First-principles data

As1 P5 Sr8 (space group No. 82), neutral interstitial H, 28-atom cell by MGGAC → density of states within about 0.4 eV of the Fermi energy 0.745 states/eV per atom
Mo2 Nb1 Se1 Te7 Ti1 (space group No. 6) by rev-vdW-DF2 → density of states within about 0.4 eV of the Fermi energy 0.698 states/eV per atom, enthalpy of mixing ΔH_mix from the Pmm2 end members TiMo2NbSe8 and TiMo2NbTe8 11.33 meV/atom
In2 Nb1 Se6 Ta2 (space group No. 5), substitutional Hf impurity at the Ta site, 1 in 6 by r²SCAN → density of states within about 0.4 eV of the Fermi energy 0.325 states/eV per atom
Al13 Co4 (space group No. 58) by r2SCAN+rVV10 → density of states within about 0.4 eV of the Fermi energy 0.291 states/eV per atom
Pt4 Rh1 (space group No. 166), substitutional Ir impurity at the Pt site (next to 12 Pt), 1 in 28 by HSE06 → density of states within about 0.4 eV of the Fermi energy 1.160 states/eV per atom
Au8 Bi1 Cu4 (space group No. 12), substitutional Ni impurity at the Au site (14-fold site), 1 in 16 by HSE06 → density of states within about 0.4 eV of the Fermi energy 0.293 states/eV per atom
Mo1 Nb1 O4 (space group No. 119), neutral O monovacancy (next to 1 Mo and 2 Nb), 30-atom cell by SOGGA11 → density of states within about 0.4 eV of the Fermi energy 0.256 states/eV per atom
C49 titanium disilicide (space group No. 63), substitutional Mo impurity at the Si site (12-fold site), 25% Mo by HSE06 → density of states within about 0.4 eV of the Fermi energy 0.361 states/eV per atom
S8 Sn1 V1 W2 (space group No. 44), neutral antisite vanadium on the W sublattice, 24-atom cell by r²SCAN → density of states within about 0.4 eV of the Fermi energy 0.318 states/eV per atom, spin polarization near the Fermi level 23.77 %, net μ_spin per cell 2.448 μ_B, max. atomic spin moment ms 1.221 μ_B
SrAg4 (space group I4/mmm), neutral Ag vacancy (5-fold site), 25-atom cell by r²SCAN → density of states within about 0.4 eV of the Fermi energy 0.334 states/eV per atom
hexagonal hafnium diboride, substitutional Fe impurity at the Hf site, 1 in 8 by r²SCAN (remark: doubtful) → density of states within about 0.4 eV of the Fermi energy 0.142 states/eV per atom, net μ_spin per cell 3.606 μ_B, max. atomic spin moment ms 3.108 μ_B
Au1 Cu1 Mg4 Rh2 (space group No. 166), neutral Cu monovacancy, 32-atom cell by PBEsol → density of states within about 0.4 eV of the Fermi energy 0.373 states/eV per atom
Ag7 Cu2 (space group No. 12) by HSE06 → density of states within about 0.4 eV of the Fermi energy 0.232 states/eV per atom
rock-salt indium(II) selenide (space group No. 225) by r²SCAN → density of states within about 0.4 eV of the Fermi energy 0.424 states/eV per atom
ScFeAl (space group Amm2), neutral Sc-on-Al antisite (next to 2 Al, 4 Fe and 6 Sc), 36-atom cell by r²SCAN → density of states within about 0.4 eV of the Fermi energy 0.672 states/eV per atom, spin polarization near the Fermi level -27.86 %, net μ_spin per cell 19.43 μ_B, max. atomic spin moment ms 2.529 μ_B
Ba1 Cu2 In1 (space group No. 166), substitutional Ga impurity at the In site, 1 in 8 by r²SCAN → density of states within about 0.4 eV of the Fermi energy 0.500 states/eV per atom
C4 Nb2 Ta1 V1 (space group No. 123), substitutional W impurity at the Nb site, 1 in 8 by OFR2 (remark: doubtful: the cells may differ in a second way, such as a distortion that only some of them made, so their differences needn't come from the stated change) → density of states within about 0.4 eV of the Fermi energy 0.452 states/eV per atom
In8 La2 Rh1 (space group No. 65), substitutional Sn impurity at the In site (site 1 of 3), 1 in 24 by PBEsol → density of states within about 0.4 eV of the Fermi energy 0.404 states/eV per atom
C2 Se1 Te1 Zr4 (space group No. 187), substitutional Ti impurity at the Zr site (site 1 of 2), 1 in 16 by r2SCAN+SOC → density of states within about 0.4 eV of the Fermi energy 0.252 states/eV per atom
C1 Mo2 N1 Ru1 V1 (space group No. 44) by r²SCAN (remark: doubtful: the cells may differ in a second way, such as a distortion that only some of them made, so their differences needn't come from the stated change) → density of states within about 0.4 eV of the Fermi energy 0.564 states/eV per atom, enthalpy of mixing ΔH_mix from the Imm2 end members Mo3RuCN and V3RuCN 0.524 meV/atom
Sc5Pd4Si6 (space group C2/m), neutral Si vacancy (next to 2 Pd, 6 Sc and 1 Si), 30-atom cell by HSE06 → density of states within about 0.4 eV of the Fermi energy 0.343 states/eV per atom
La2Au3AgAl4 (space group P-4m2) by PBEsol → density of states within about 0.4 eV of the Fermi energy 0.553 states/eV per atom
Al1 In2 Sr2 (space group No. 12), neutral interstitial Al, 30-atom cell by r²SCAN → density of states within about 0.4 eV of the Fermi energy 0.433 states/eV per atom
Fe3PtNi4 (space group R-3m), neutral Ni-on-Fe antisite, 32-atom cell by PBEsol → density of states within about 0.4 eV of the Fermi energy 1.076 states/eV per atom, spin polarization near the Fermi level -51.61 %, net μ_spin per cell 41.07 μ_B, max. atomic spin moment ms 2.685 μ_B